Simulation summary

## tetragonal V$_2$CoPt [No. 123]
r²SCAN+SOC results
magnetic anisotropy constant K: 0.69 MJ/m³
MAE: 0.22 meV per magnetic atom

## Cu2O(AsO4) [Pnnm]
r2SCAN meta-GGA results
ρλ along the worst axis: 118 ×10⁻¹⁶ Ω m²

## triclinic C$_{18}$H$_4$CuF$_{10}$N$_2$O$_4$ [No. 2]
r²SCAN+rVV10 shifted to the HSE06 gap results
n$_∞$: 1.69
high-frequency relative permittivity: 2.87
real refractive index (589 nm): 1.73
long-wavelength birefringence: 0.265
birefringence at 589 nm: 0.296
Abbe number (ν$_d$): 23

## orthorhombic Eu$_2$Rh$_3$Ga$_9$ [No. 63]
r2SCAN meta-GGA results
closest Rh–Ga contact distance: 2.59 Å
closest Eu–Ga contact distance: 3.07 Å

## LaCrPuO6 [P-31c]
r2SCAN meta-GGA results
heat of formation: -2.9 eV atom⁻¹

## tetragonal Ra$_3$U$_2$N$_6$ [No. 139]
r2SCAN meta-GGA results
heat of formation: -1.1 eV atom⁻¹

## rhombohedral ScTaP$_2$ [No. 160]
r2SCAN meta-GGA results
EFG V$_{zz}$ (Sc): -0.38 ×10²¹ V/m²
EFG asymmetry (Sc): 0.00
absolute value of eQV_zz/h at the scandium nucleus: 2.01 MHz
highest pure quadrupole resonance frequency of scandium: 0.431 MHz
EFG V$_{zz}$ (Ta): -13.1 ×10²¹ V/m²
EFG asymmetry (Ta): 0.00

## Tl2AgCuF8 [P-1]
r²SCAN+U results
absolute value of eQV_zz/h at the copper nucleus: 84.8 MHz
highest pure quadrupole resonance frequency of copper: 42.7 MHz

## SrRuZnGa2 [P4/mmm]
r2SCAN meta-GGA results
unscreened free-carrier plasma energy ħω_p: 3.07 eV
smallest principal value of unscreened ħω_p: 2.94 eV
lowest volume plasmon energy E$_p$: 0.81 eV
width of the transparent window on the high-energy side of the plasmon: 0.14 eV
solar-weighted absorptance of an optically thick sample: 62 %
visible light transmittance of a 10 nm film: 34 %

## TiV4Fe5 [P4/mmm]
r2SCAN meta-GGA results
intensity reflection coefficient at 450 nm: 52 %
intensity reflection coefficient at 550 nm: 47 %
intensity reflection coefficient at 633 nm: 49 %
intensity reflection coefficient at 650 nm: 49 %

## tetragonal La$_2$Ir$_3$PtSi$_4$ [No. 115]
r2SCAN meta-GGA results
bulk modulus K: 173 GPa

## G-phase Ti$_6$Co$_{16}$Si$_7$
r2SCAN meta-GGA results
shear modulus G: 123 GPa
E-modulus: 305 GPa
lateral contraction ratio ν: 0.25
density: 6.97 g cm⁻³
bulk modulus (K): 200 GPa
elastic anisotropy (universal index): 0.01